BaMgPd2Zn2 in P-3m1, +1% (11-20) biaxial strain; PBEsol; calculated bandgap: 0.00 eV
MgSiO3 in R32; r²SCAN; bulk modulus B_0: 229 GPa; vs experiment: MgSiO3 (perovskite, Pnma): bulk modulus = 247 GPa (single crystal, K' assumed 4, DAC single-crystal XRD)